Al4CO3S in Cmc21 was studied in evGW0@r2SCAN, where its calculated band gap equals 6.06 eV.
Within vdW-DF3-opt2, HfZr2 in P6/mmm is found to have a volume of 22.0 Å³/atom.
C3SiV2Zr2 in Imm2 was studied in PBEsol (remark: without LO-TO splitting), where its highest zone-center phonon frequency equals 646 cm-1.
Al3MgSr in I-4m2 was studied in revTPSS, where its formation energy equals -0.16 eV/atom.
ordered In0.2Ga0.8Sb in Imm2 was studied in PET-OMat-S (machine-learned potential), where its shear modulus (Hill average) equals 24.76 GPa, its Young's modulus (Hill average) equals 61.84 GPa, its Poisson's ratio (Hill average) equals 0.248, its Vickers hardness (empirical estimate) equals 3.739 GPa, its longitudinal speed of sound in a polycrystal equals 3.726 km/s and its transverse speed of sound in a polycrystal equals 2.156 km/s.
Within r2SCAN+rVV10, H4Pb in C2/c (P = 8 GPa) is found to have a volume of 8.8 Å³/atom.
Within mTASK, NaInRuH6 in P312 is found to have a mean electron effective mass of 0.73 m_e.
Within HSE03+SOC, BaMg2Ge2 in I4/mmm is found to have a density of states within about 0.2 eV of the Fermi level of 0.214 states/eV per atom.
Rb2ZnBr4 (rubidium tetrabromozincate) in I4/mmm was studied in N12-SX, where its calculated band gap equals 3.50 eV.
Cr2V in Fd-3m was studied in LDA, where its density of states within about 0.4 eV of the Fermi level equals 1.227 states/eV per atom and its highest zone-centre vibration of the computed cell equals 486.6 cm⁻¹.
Within r2SCAN, Al4RhRu3 in Cmmm is found to have a calculated band gap of 0.00 eV.
ordered CdSe0.2Te0.8 in R3m was studied in Stillinger-Weber (force field), where its lowest optical phonon at the zone centre (negative if imaginary) equals 30.99 cm⁻¹.
Within r2SCAN, GaLiO4Zn2 in I-42m is found to have a hole mass (harmonic mean over directions) of 0.870 m_e.
Within MACE-MPA-0 (machine-learned potential), Ru3ZnSiGe in I4/mmm is found to have a volume of 13.4 Å³/atom.
Within PET-OMAD-S+D3(BJ) (machine-learned potential), Al2GaNP2 in Imm2 is found to have a formation energy of -0.57 eV/atom.
When unstrained ZnS (phase not stated) is measured, the thermal conductivity is 26.5 W/(m K) (273 K) and the thermal conductivity is 27 W/(m K) (polycrystal, CVD, multispectral grade). When unstrained ZnS (wurtzite, P63mc) is measured, the thermal conductivity is 27 W/(m K) (in the basal plane). Within PET-OMat-S (machine-learned potential), 4H-zinc sulfide (under uniaxial strain of +1.2% in the [11-20] direction) is found to have a mean lattice thermal conductivity at 300 K of 25.18 W/(m K), a lattice thermal conductivity across the c axis at 300 K of 26.11 W/(m K), a lattice thermal conductivity along the c axis at 300 K of 23.31 W/(m K) and a mean lattice thermal conductivity at 300 K with a single isotope of each element of 27.02 W/(m K).
Within r2SCAN+D3(BJ), S2Se4V3 in P-3m1 (cell parameters taken from Sn3S2Se4) is found to have a net magnetic moment of 0.38 μB/atom.
Within HSE06, GaTiZn in P-6m2 is found to have a calculated band gap of 0.00 eV.
Within PET-OMat-S (machine-learned potential), NaAgHgGeSSe3 in P1 is found to have a bulk modulus of 32 GPa.
Within MS2, Ca2S3Sn in C2/c (cell parameters taken from Sr2SnS3) is found to have a calculated band gap of 2.23 eV.
Within PBEsol, Ga7NP3Sb3 in R3m is found to have a volume of 22.2 Å³/atom.
Al3Fe2Mn in P4/mmm (P = 12 GPa) was studied in rev-vdW-DF2, where its net magnetic moment equals 0.50 μB/atom.
thortveitite (scandium disilicate) was studied in AM05, where its formation energy equals -3.16 eV/atom.
Ba4O5Zn in I4 was studied in r2SCAN, where its volume equals 19.2 Å³/atom.